Simulation summary

At the r2SCAN level, KLiTe in P4/nmm, #129 shows a calculated energy gap of 3.09 eV.
At the PBEsol, quasi-harmonic to first order level, NaCl-type thorium monoantimonide shows a DFT-PBEsol average linear TEC in the range 300–1000 K of 7.2 10⁻⁶/K, a mean linear thermal expansivity at 300 K calculated with the PBEsol functional of 6.9 10⁻⁶/K, a thermodynamic Gruneisen parameter γth from PBEsol at T = 300 K of 1.35 and a PBEsol temperature derivative of pressure at constant volume at 300 K of 1.79 MPa/K.
In experiments on LiZnSb (GaGeLi type, P63mc), the density is 5.222 g/cm³. At the r2SCAN level, half-Heusler lithium zinc antimonide shows a calculated density of 5.05 g/cm3 and an energy of cohesion of 2.31 eV atom⁻¹.
According to r²SCAN+rVV10, cubic rubidium lead iodide has a volume of 49.1 Å3/atom.